compound	symmetry	method	result
AlRe3	Fm-3m	r²SCAN	shear modulus 110 GPa; E 296 GPa
Be8Ni9Hf2	R-3m	r²SCAN	magnetic moment 0.00 μ_B/atom